Compound  System  Functional  Remark  Mean chain tilt from the substrate normal [deg]
Al(111) (clean surface)  ordered monolayer of the sulfonic acid C12H26O3S (R-SO3H → RSO3* + ½ H2, R = dodecyl), 4.15 molecules per nm², 2 per cell  rev-vdW-DF2  this kind of calculation missed its lab check; such tilts were far too large  42